Computed values

formula & symmetry & functional & r2SCAN+SOC band gap [eV] \\
\hline
rocksalt SnTe & Fm-3m, #225 & r2SCAN with spin-orbit coupling & 0.16 \\
LaSeS & P21/c & r2SCAN with spin-orbit coupling & 0.00 \\
Lu2CI2 & R-3m & r2SCAN with spin-orbit coupling & 0.43 \\
chalcopyrite CdSnAs$_2$ & - & r2SCAN with spin-orbit coupling & 0.00 \\
Li3Pd4Sb & Im-3m & r2SCAN with spin-orbit coupling & 0.00 \\
orthorhombic ScInTe$_3$ & Cmc2$_1$, #36 & r2SCAN with spin-orbit coupling & 0.50 \\
orthorhombic VNiAs & Pnma, #62 & r2SCAN with spin-orbit coupling & 0.00 \\
half-Heusler ScPtBi & - & r2SCAN with spin-orbit coupling & 0.00 \\
trigonal MgBe$_2$P$_2$ & P-3m1, #164 & r2SCAN with spin-orbit coupling & 1.04 \\
GeAs4Te7 & P-3m1 & r2SCAN with spin-orbit coupling & 0.00 \\
Ga4SnSb2Se & I-42m & r2SCAN with spin-orbit coupling & 0.23 \\
cubic Sc$_2$OsPd & Fm-3m, #225 & r2SCAN with spin-orbit coupling & 0.00 \\